Al4P3N (P-43m)
functional: HSE06 hybrid DFT
calculated electronic band gap: 1.30 eV

CdAlGaS4 (I-4)
functional: r2SCAN meta-GGA
calculated electronic band gap: 3.06 eV

hexagonal potassium antimonide
functional: DFT (PBE)
calculated electronic band gap: 0.44 eV
measured: band gap 1.1 eV (α)

zinc-blende ZnSe (F-43m), at 1.5 GPa
functional: B3PW91
calculated electronic band gap: 2.66 eV
measured: ZnSe (cubic, F-43m) at ambient pressure: band gap 2.8 eV

LiScS2 (R-3m), uniaxial [1-100] strain of +0.75%
functional: LAK
calculated electronic band gap: 2.11 eV

delafossite CuLaO2
functional: HSEsol
calculated electronic band gap: 3.82 eV

BP (boron phosphide) (Fmm2)
functional: r2SCAN meta-GGA
calculated electronic band gap: 0.17 eV
measured: BP (sphalerite): band gap 2.1 eV (298 K, approximate)

hexagonal close-packed zinc, +2.4% equibiaxial strain in (0001)
functional: r2SCAN meta-GGA
calculated electronic band gap: 0.00 eV
measured: unstrained Zn (P63/mmc): band gap 0 eV (a metal, no gap)